Calculated properties

According to r2SCAN+rVV10, amorphous Ge44Si26Se30 (remark: a learned potential made the glass; this method failed its lab check; its conductivities tend to be low) has a κAF at 100 K of 0.215 W/(m K), a κAF at 150 K of 0.238 W/(m K), a κAF at 200 K of 0.248 W/(m K), a κAF at 250 K of 0.253 W/(m K), a κAF at 400 K of 0.259 W/(m K) and a κAF at 500 K of 0.261 W/(m K).
At the r2SCAN+rVV10 level, amorphous Al59Ti29Hf12 oxide (remark: a learned potential made the glass; this method failed its lab check; its conductivities tend to be low) shows a κAF at 100 K of 0.481 W/(m K), a κAF at 150 K of 0.745 W/(m K), a κAF at 200 K of 0.950 W/(m K), a κAF at 250 K of 1.10 W/(m K), a κAF at 400 K of 1.36 W/(m K) and a κAF at 500 K of 1.44 W/(m K).